SG4 gives Sc3AuGa3Ge2 in P-62m a calculated band gap of 0.00 eV. PBEsol+DMFT gives TiMoCo3Pt3 in P-4m2 (in the TiMoCo3Al3 lattice) a calculated band gap of 0.00 eV.